DFT results

Crystal, Symmetry, Method, Remark, net magnetic moment μ [Bohr magnetons per atom]
CaCdIn(OH)S3, R-3m, HSEsol, -, 0.00
Ti5GeN4, R-3m, r2SCAN, -, 0.00
Ba3SrGe2, P2_1/m, PBEsol, -, 0.00
Sm3Y2Pt2Pb, I-42m, r2SCAN, 4f moments left out, 0.00